Calculated properties

Q: What does OFR2 give for a Bi-on-Sn substitution in kesterite SnZnCu2Se4 (I-4) (1 in 4) (remark: doubtful: it includes the strain energy of another functional's geometry)?
A: The substitutional energy is 0.9 eV.

Q: What does r2SCAN give for a Zr-on-Ca substitution in infinite-layer CuCaO2 (1 in 8) (remark: doubtful)?
A: The substitutional energy is -1.8 eV.

Task: estimate the PBEsol result for a Hf-on-Ta substitution in Al2RhTa (P4/mmm) (1 in 8).
Answer: substitutional energy -0.4 eV

Task: estimate the r2SCAN result for a Mn-on-Co substitution (site 3 of 3) in Co7IrSi8 (R3) (1 in 14).
Answer: substitutional energy 0.8 eV

Q: What does PET-OMat-S (machine-learned potential) give for a Sn-on-Si substitution (site 1 of 3) in TiFe4Si3 (P4/mmm) (1 in 12)?
A: The substitutional energy is 2.8 eV.

Task: estimate the r2SCAN+SOC result for a Ga-on-Si substitution in Co3ZrSi2 (P6/mmm) (1 in 12) (remark: doubtful: it includes the strain energy of another functional's geometry).
Answer: substitutional energy 1.1 eV

Task: estimate the r2SCAN result for a Pb-on-In substitution in Al4InAsSb4 (R3m) (1 in 4).
Answer: substitutional energy 1.2 eV

Task: estimate the r2SCAN+rVV10 result for a Bi-on-Si substitution in Mg2GeSiN4 (Pmn21) (1 in 4).
Answer: substitutional energy 6.6 eV

Q: What does rev-vdW-DF2 give for an Y-on-Ba substitution in Ruddlesden-Popper SnBa2O4 (I4/mmm) (1 in 10) (remark: doubtful: it includes the strain energy of another functional's geometry)?
A: The substitutional energy is 0.1 eV.

Q: What does optB86b-vdW give for a Sb-on-Sn substitution in ordered Sn0.125Ge0.625Si0.25 (I-4) (1 in 5) (remark: doubtful: it includes the strain energy of another functional's geometry)?
A: The substitutional energy is 0.6 eV.

Task: estimate the HSE06 result for Ge substituting for N (next to 3 Ca, 2 Hf and 1 Zr) in Ca3HfZr2N6 (C2/m) (1 in 18) (remark: doubtful: it includes the strain energy of another functional's geometry).
Answer: substitutional energy 6.5 eV

Q: What does HSE06 give for C substituting for N in WN (Pm-3m) (1 in 12)?
A: The substitutional energy is 2.2 eV.